Q: What does r2SCAN give for an In atom (bonded to 5 O; 3.94 Å from the defect) at an O vacancy holding two H (charge +2; as one H on metal and a hydroxyl; the missing O was bonded to 3 In; nearest metals In at 1.9 Å, In at 2.2 Å, In at 2.7 Å, In at 3.1 Å and In at 3.3 Å) in amorphous In-Zn mixed oxide with a molar In-to-Zn ratio of 5:1 (remark: not checked against measurements; a learned potential made the glass; without the cell's charged background, about 0.2 eV higher per unit of positive charge; with the core hole its sign may differ)?
A: The In 1s binding energy shift in the initial-state approximation, relative to the In mean in the pristine film is -0.03 eV and the initial-state In 1s core-level shift (CLS) from the same atom's binding energy in the pristine structure is 0.19 eV.